With HSE06 at r2SCAN's lattice, we obtain for the carbon–germanium complex (C_Si–Ge_Si) in β-Si₃N₄ (charge state +1, C1 symmetry) an average C–N bond length over 3 bonds to the defect C of 1.386 Å.